Computed values

Compound, Space group, Case, Theory, Remark, Result, observed
HfSiO4, I41/amd, "(110) surface, 11.6 Å film", HSE06@PBE, -, calculated min. direct gap 6.390 eV, -
γ-copper monobromide(110) surface, "F4̄3m, no. 216", d_slab = 15.8 Å, PBEsol, -, γ_surf 0.0 J m-2, -
epsilon-tantalum(III) nitride, "P6̄2m, no. 189", -, PBEsol, -, cell parameter a 5.182 Å; lattice parameter c 2.899 Å; mass per unit volume 14.40 g cm⁻³; mean nearest-neighbour distance 2.078 Å; mean Ta–neighbor distance (3 nearest neighbors) 2.116 Å, "a = 5.191, c = 2.906 Å (ε, hexagonal), density = 14.1 g/cm³ (hexagonal, directly measured, not X-ray density)"
orthorhombic lanthanum orthotantalate(010) surface, -, d_slab = 22.0 Å, PBEsol, -, γ_surf 0.8 J m-2, -
Mg2Pb, -, "(110) film, about 10 Å thick, with Si for the outermost Pb", r2SCAN, -, E_vac − E_CBM 3.3 eV, -
ZrTiGe2Si2, F222, "(110) surface, 6.6 Å film", PBE, -, work function 4.6 eV, -
zircon-type ZrSiO₄(110) surface, -, d_slab = 9.4 Å, PBE, doubtful: it includes the strain energy of another functional's geometry, γ_surf 1.1 J m-2, -
TaC, P63mc, "(10-10) surface, 14.7 Å film", PBEsol, -, electronic density of states near the Fermi level (within about 0.2 eV) 0.361 states/eV per atom, -
trigonal Co₂NiSi₆(101̄0) surface, "P3̄m1, no. 164", d_slab = 6.5 Å, PBEsol, -, work function 4.9 eV, -
orthorhombic Fe₃NiB₂, "Fmm2, no. 42", -, MACE-MPA-0 (machine-learned potential), -, mean atomic volume 9 Å³ per atom, -
GaInO3, R3c, "(11-20) surface, 5.3 Å film", r2SCAN, -, E_vac − E_CBM 5.2 eV, -
L12 Ni₃Fe(111) surface, -, d_slab = 10.2 Å, PET-OMat-S (machine-learned potential), -, γ_surf 2.1 J m-2, -
pyrite-type nickel disulphide, "Pa3̄, no. 205", -, PBE, -, electronic density of states near the Fermi level (within about 0.4 eV) 0.734 states/eV per atom, -
vanadium(IV) oxide(R), -, "(100) surface, d_slab = 11.4 Å", LDA, doubtful, electronic density of states near the Fermi level (within about 0.2 eV) 0.670 states/eV per atom, -
cubic ScCoTe(110) surface, "F4̄3m, no. 216", d_slab = 10.7 Å, PBE, -, calculated min. direct gap 0.145 eV, -
MgPbO2, P4mm, -, r²SCAN+rVV10, -, mh* (harmonic average over directions) 1.225 m₀, -
gamma-lithium aluminium oxide, -, -, PBE, -, E_form -2.7 eV atom⁻¹, "formation enthalpy = -1188.7 kJ/mol (γ, 298.15 K, solution calorimetry)"
monoclinic Nb₃Co₈(100) surface, "C2/m, no. 12", d_slab = 8.0 Å, SevenNet-0 (machine-learned potential), -, γ_surf 2.2 J m-2, -
tetragonal PtNi₄Al₅, "P4/mmm, no. 123", -, r2SCAN, -, electronic density of states near the Fermi level (within about 0.2 eV) 0.401 states/eV per atom, -
InAl2SbAs2, Imm2, "(100) surface, 8.4 Å film", r2SCAN, -, mean nearest-neighbour distance 2.507 Å; height difference between the highest and lowest nuclei in the film 6.998 Å; shortest nearest-neighbor distance 2.420 Å, -
rhombohedral ScAlSb₂, "R3m, no. 160", "neutral V_Al, 28 atoms/cell", r2SCAN, -, calculated max. energy gap near EF 0.306 eV; calculated E_LUMO − E_HOMO 0.181 eV, -
rhombohedral Sc₄Y₂O₉, "R3, no. 146", "neutral V_Sc (5-fold site), 60 atoms/cell", r²SCAN+D3(BJ), -, cell spin magnetic moment 1 μ_B; max. atomic spin moment ms 0.491 μ_B, -
Re7B3, P63mc, -, PBE, -, electronic density of states near the Fermi level (within about 0.4 eV) 0.510 states/eV per atom, -
NaBa3Ru2O9, P63/mmc, -, r²SCAN+rVV10, not the ground state, calculated max. energy gap near EF 0.615 eV; calculated E_LUMO − E_HOMO 0.000 eV, -